{"formula": "substrate-free ultrathin HfO2 film (polar orthorhombic Pmn21 parent phase, (010) orientation, 6 cation layers)", "case": "hkl in the 3.4 × 5.1 × 3.8 Å cell setting, 1 H2O/26 Å² adsorbed on each face", "xc": "HSE06 on r2SCAN+rVV10 geometries", "remark": "this method missed its lab check; sensitive to the arrangement of H; the k-mesh can miss a band edge", "ionisation energy (from the bulk band edge, mean of both faces) [eV]": 7.54}
{"formula": "unsupported 6-cation-layer ZrO2 (001) slab cleaved from the monoclinic P21/c phase", "case": "2×1 cell, bare, doped with 1 N for O and 1 F for O per 54 Å² cell, dopants in the second cation layer", "xc": "one-shot HSE06 on r2SCAN+rVV10 orbitals and geometries", "remark": "not checked against measurements; the k-mesh can miss a band edge", "ionisation energy (face near the dopants) [eV]": 8.41, "ionisation energy (far face) [eV]": 8.43, "electron affinity (face near the dopants) [eV]": 3.40, "electron affinity (far face) [eV]": 3.42, "calculated band gap (counting any surface states) [eV]": 5.01}
{"formula": "unsupported 5-cation-layer Hf0.5Zr0.5O2 (-111) slab cleaved from the monoclinic P21/c phase", "case": "alternating Hf/Zr layers, NH substituted for O at 4 site(s) per 44 Å² cell on each side", "xc": "r2SCAN+rVV10", "remark": "the same calculation in HSE06 missed its lab check; sensitive to the arrangement of H; the k-mesh can miss a band edge", "ionisation energy (from the bulk band edge, mean of both faces) [eV]": 4.97}
{"formula": "a free-standing (110) film of 4 cation layers cut from rutile (P42/mnm) GeO2", "case": "2×1 cell, with 2 NH3 taken up on each face per 36 Å² cell", "xc": "r2SCAN+rVV10", "remark": "not checked against measurements; sensitive to the arrangement of H; the k-mesh can miss a band edge", "ionisation energy (mean of both faces) [eV]": 6.02, "electron affinity (mean of both faces) [eV]": 2.93, "calculated band gap (counting any surface states) [eV]": 3.08}
{"formula": "free-standing rutile (P42/mnm) TiO2(110) slab with 4 cation layers", "case": "2×1 cell with per-face substitution 1 × (3 O ⟶ 2 N), 38 Å² cell area", "xc": "one-shot HSE06 on r2SCAN+rVV10 orbitals and geometries", "remark": "not checked against measurements; the k-mesh can miss a band edge", "ionisation energy (mean of both faces) [eV]": 7.19}